Computed values

Si0.5Ge0.5(100)-(2×1), with one H on each dimer atom, etch step (*GeH)(*Si)2SiH + HF(g) → (*GeH)(*Si)SiHF + *SiH (HF breaking the Si-Si back bond), at the Si that starts bonded to H at 1.49, Si at 2.35, Si at 2.36 and Ge at 2.46 Å, whose 2.36 Å bond breaks, 1.22 nm² cell / HSE06-D3(BJ)//r²SCAN+rVV10 (remark: r2SCAN+rVV10 missed its lab check on barriers; one random arrangement of the alloy) / activation energy from the adsorbed state 1.77 eV / transition-state energy relative to the separated reactants 1.58 eV / reverse barrier height 2.00 eV
Sb_6 cluster on the clean Ti-terminated TiN(111) surface, no reaction with the surface / r²SCAN+rVV10 (remark: this method missed its lab check; a larger cell may hold a lower, longer shape; the slab's magnetism may be an artefact) / energy of the heaped or upright form less the flat-lying form 4.81 eV
monoclinic ordered Hf₀.₅Zr₀.₅O₂ (space group No. 7), Co_Hf defect, total magnetic moment 3 μB for q = -2 and 2 μB for q = -3 / r²SCAN (remark: such values missed their lab check) / Franck–Condon energy EFC in final charge state -2, from the ground-state geometry of initial charge state -3 1.26 eV / Huang–Rhys factor S for relaxation in charge state -2 from the geometry of charge state -3 48 / effective phonon energy ħΩ in charge state -2, along the -2/-3 configuration coordinate 22 meV / effective phonon energy ħΩ in charge state -3, along the -2/-3 configuration coordinate 17 meV
HF₂⁻ attack on a SiH(OH)₂-GeH₃ cluster representing SiGe with Si–Ge bond rupture in aqueous medium, 3 additional explicit water molecules, 1 M etchant, associative mechanism / LC-ωPBE-D3(BJ)/SMD//B3LYP-D4 (remark: this method missed its lab check; ωB97M-V's barriers for Ge and SiGe are far above those from measured etch rates) / ΔG‡ at 25 °C (maximum rise in G from the reactants or any prior minimum) 57.8 kJ/mol / base-10 logarithm of the per-bond Eyring rate in s⁻¹ at 25 °C and an etchant concentration of 1 mol L⁻¹ 2.7
gas-phase reaction SiH3OCH(CH3)2 → SiHOCH(CH3)2 + H2 / rev-vdW-DF2//PBE0-D3(BJ) (remark: the same calculation in ωB97M-V missed its lab check on main-group barriers) / enthalpy barrier at 298 K for one step 229.5 kJ/mol
one Al atom on free-standing pristine monolayer 1T-PtS2, at the transition state for passing through / r²SCAN+rVV10 / atom–sheet distance, measured from the sheet's mid-plane 2.52 Å / Bader effective charge of Al, positive for electron loss 1.45 e / site-projected moment of Al (Hirshfeld scheme) 0.27 Bohr magnetons / spin moment of the whole cell (N↑ − N↓) 1 Bohr magnetons / nearest-neighbor Al–S distance 2.34 Å / E_def of the sheet 0.35 eV
P-4m2 Si₃Ge with 1.9×10²⁰ In atoms/cm³ occupying 1.56% of the Ge positions, ordered alloy, periodically repeated neutral dopants, lattice constants fixed at the undoped r2SCAN values, no SOC / TASK on r²SCAN geometries (remark: not checked against measurements) / spectral weight retained by the unfolded band at EF 68 % / indium admixture in the band at the Fermi energy 5.1 % / band weight on replaced host atom (undoped, at FS) 0.6 %
amorphous Al₂O₃/amorphous InGaZnO₄ heterostructure, O vacancy with added F (charge +1; 2.3 Å into the amorphous InGaZnO4 from the interface; nearest its centre are F at 0.0 Å, Ga at 1.9 Å and Zn at 2.1 Å) in a stack / PBEsol on HSE06 geometries (remark: atoms' shifts narrowly missed their lab check; one small model of the interface) / change in O 1s binding energy on introducing the defect (initial-state model, single atom, lower in value of 2 kinds of site 2.9 Å from the defect centre) 0.16 eV / initial-state ΔBE(O 1s) due to the defect (single atom, higher ΔBE of 2 site types 2.9 Å from defect center) 0.25 eV / change in initial-state Ga 2p binding energy caused by the defect at one atom 2.9 Å from its centre 0.20 eV / change in initial-state Zn 2p binding energy caused by the defect at one atom 3.0 Å from its centre 0.15 eV / change in initial-state O 1s binding energy caused by the defect at one atom 3.2 Å from its centre 0.28 eV / defect-induced O 1s core-level binding energy shift (initial-state approximation, mean of 2 atoms at 3.3 Å from the defect centre) 0.28 eV
sapphire (Al₂O₃), Hᵢ–Vac_Al complex, charge -2, C1 symmetry, local vibrational mode: the 3rd highest of 3, a bend or wag of H across its bond to O / RPBE at r²SCAN's lattice / harmonic vibrational wavenumber 917 cm⁻¹
amorphous indium gallium zinc oxide with an atomic ratio of In:Ga:Zn = 2:1:2, In atom (bonded to 5 O; 3.61 Å from the defect) at interstitial H (charge -1; as a hydroxyl; nearest metals Zn at 2.3 Å, Zn at 2.4 Å, In at 2.5 Å, In at 2.7 Å and In at 3.3 Å) / r²SCAN (remark: not checked against measurements; a learned potential made the glass; metals trap two of the electrons, and in HSE06 such forms are almost never as stable as charge +1; includes a lasting rearrangement of the glass; without the cell's charged background, about 0.2 eV higher per unit of positive charge; with the core hole its sign may differ) / In 1s BE shift (initial state only) vs. mean In BE of the defect-free film -0.09 eV / initial-state In 1s core-level binding energy shift relative to the same atom in the defect-free structure -0.17 eV
gaseous SnHI2, name: hydridodiiodotin / binary-encounter-Bethe (BEB) theory on Hartree-Fock orbitals with an ωB97M-V threshold (remark: not checked against measurements) / maximum total electron ionization cross section σ_max 15.0 Å² / energy of the electron-impact ionisation cross-section maximum 52 eV
diamond cubic Si, Vac_Si–Te_Si complex, +1 charge state, S = 1/2, symmetry close to Cs / PBEsol on HSE06 geometries / total spin population on the Si atoms 0.99 electrons / total spin population on the Te atoms 0.01 electrons